Simulation summary

| formula | system | functional | remark | result |
|---|---|---|---|---|
| α-cristobalite SiO2(101) with 4.9 single silanols per nm² | reaction O-SiMe3* + Ta(NMe2)5 → O-Ta(NMe2)4* + SiMe3(NMe2) (inhibitor's displacement; following O-H* + SiMe3(NMe2) → O-SiMe3* + HNMe2; the grafted Si is bonded to one O of the surface), 1.63 nm² cell | r2SCAN+rVV10 | - | zero-point correction to the adsorption energy before reaction 0.00 eV; zero-point correction to the reaction energy (from the separated reactants to the separated products) -0.01 eV |
| cubic GaAs | rhodium on the gallium site, charge +2, atom: Ga with 4 As at 2.44 to 2.52 Å, 4.0 Å from the defect | HSE06 ΔSCF on r2SCAN geometries | such values missed their lab check, which had only other elements; one k-point can split like atoms by about 0.3 eV | core-level Ga 2p binding-energy shift (relative to the perfect crystal) 0.38 eV |